Calculations on SbBN2 [Pmmn] (P = 3 GPa) with rev-vdW-DF2 yield a theoretical band gap of 0.00 eV. Calculations on Ba2AlTaO6 [P4/mmm] with vdW-DF-C09 yield a theoretical band gap of 0.78 eV. Calculations on WTiTe4 [P-6m2] with rev-vdW-DF2 yield a formation energy of -0.32 eV/atom. Calculations on Fe6GeSi [P4/mmm] (+2% equibiaxial strain in (001), other strain components zero) with r2SCAN yield a magnetic moment of 1.95 μB/atom. With PBE, we obtain for β-quartz SiO2 (uniaxial [11-20] strain of +2%, laterally clamped) a mean distance to the nearest neighbour of 1.630 Å, a shortest distance from Si to its first shell of neighbours of 1.629 Å and a longest distance from Si to its first shell of neighbours of 1.634 Å. Calculations on YSc2AlN4 [Cccm] with r2SCAN0 yield a theoretical band gap of 2.52 eV. Calculations on Ca2SnPBr3 [P4/mmm] with r2SCAN yield a formation energy of -1.55 eV/atom. With PBEsol, we obtain for InGaAlN3 [Imm2] (+3.6% equibiaxial strain in (001), other strain components zero) an electron effective mass of 0.12 m_e. Calculations on InPbTe2 [P4/mmm] with revPBE+D3(BJ) yield a density of states within about 0.2 eV of the Fermi level of 0.401 states/eV per atom and a mean Fermi velocity of 5.701 10⁵ m/s. With PBE, we obtain for Mg5Zn2O7 [C2/m] a hole mass (harmonic mean over directions) of 1.584 m_e. Calculations on MnFe2Ni5 [C222] (+3% biaxial strain in the (001) plane, other dimensions held) with PBEsol yield a magnetic moment of 1.48 μB/atom. With r2SCAN, we obtain for SbTaAs2Cl2 [P3m1] (P = 4 GPa) a density of states within about 0.2 eV of the Fermi level of 0.728 states/eV per atom.